Simulation summary

TaSbO5 [Cmcm, No. 63] by DFT-PBEsol => ΔEf -1.93 eV atom⁻¹